{"formula": "SrAu2GeS4", "sg": "I222", "xc": "GW (G0W0@r2SCAN)", "median energy of the optical transitions [eV]": 6.184}
{"formula": "FePd₅", "sg": "Cmmm", "xc": "PET-OMat-S (machine-learned potential)", "shear modulus (Hill average) [GPa]": 58.76, "Young's modulus (Hill average) [GPa]": 154.8, "Poisson's ratio (Hill average)": 0.317, "longitudinal speed of sound in a polycrystal [km/s]": 4.479, "transverse speed of sound in a polycrystal [km/s]": 2.317, "elastic Debye temperature [K]": 314.1}
{"formula": "Sn₄Ge₂Se₃Te₃", "sg": "P2/m", "case": "under 4 GPa pressure", "xc": "HSE06", "computed band gap [eV]": 0.00}
{"formula": "MnFe₂Pt₂Ni₅", "sg": "P4/mmm", "xc": "PBEsol+DMFT", "largest lasting moment of a d shell in the paramagnet [μB]": 3.533, "largest instantaneous moment of a d shell [μB]": 3.690}
{"formula": "Ca4Se3", "sg": "R-3m", "xc": "optPBE-vdW", "density of states within about 0.2 eV of the Fermi level [states/eV per atom]": 0.160}
{"formula": "ZrTiV₃Co", "sg": "R3m", "xc": "PBEsol", "density of states within about 0.2 eV of the Fermi level [states/eV per atom]": 0.885}
{"formula": "SrTl₂As₂", "sg": "R-3m", "xc": "r²SCAN", "density [g/cm³]": 7.088, "mean distance to the nearest neighbour [Å]": 2.874, "lattice constant a [Å]": 4.376, "lattice constant c [Å]": 27.39, "mean distance from the Tl site to its 4 nearest neighbours [Å]": 2.816}
{"formula": "C₂₂H₁₄N₂", "sg": "P2₁/c", "case": "under 1 GPa pressure", "xc": "TASK", "mean electron effective mass [m_e]": 1.57}
{"formula": "Mo₂Zn₂C", "sg": "P6₃/mmc", "xc": "PET-OMAD-S (machine-learned potential)", "volume [Å³/atom]": 14.0}
{"formula": "Zr₃PtNiAgAl₃", "sg": "P-62c", "xc": "PBEsol", "formation energy [eV/atom]": -0.67}
{"formula": "Fe₅Al₃", "sg": "Cmmm", "case": "-1.5% uniaxial deformation along [001]", "xc": "PBEsol", "computed band gap [eV]": 0.00}
{"formula": "Sr₄BiBr₅", "sg": "C2/m", "xc": "BLYP", "mean electron effective mass [m_e]": 0.29}